{"formula": "ZrI2", "case": "sheet", "xc": "hybrid DFT (HSE06)", "ionization energy [eV]": 4.49}
{"formula": "francium lithium arsenide FrLi₂As", "sg": "Pmmn, no. 59", "case": "(010) surface plane, 7.0 Å film", "xc": "DFT (PBEsol)", "ionization energy [eV]": 2.76}